Simulation summary

formula, symmetry, theory, result
TiTeSe4O12, "P-1, no. 2", MACE-MPA-0 (machine-learned potential), cell volume per atom 16.2 Å³ per atom
ordered ZnSn0.5Ge0.5As2, "I-4, no. 82", SevenNet-0 (machine-learned potential), formation energy per atom -0.18 eV/atom